At the DD-r2SCANH level, cubic RaSnO<sub>3</sub> (space group No. 221) shows a theoretical E<sub>gap</sub> of 2.92 eV.
According to HSE06, tetragonal LiAgAl<sub>2</sub>S<sub>4</sub> (space group No. 82) has a theoretical E<sub>gap</sub> of 3.94 eV.
At the HSEsol level, tetragonal CaCuPtSi<sub>2</sub> (space group No. 119) (under biaxial strain of +2.4% in the (001) plane) shows a theoretical E<sub>gap</sub> of 0.00 eV.
According to r2SCAN+D4+SOC, rhombohedral InGa<sub>3</sub>AlN<sub>5</sub> (space group No. 160) (under biaxial strain of +0.8% in the (0001) plane) has a theoretical E<sub>gap</sub> of 1.19 eV.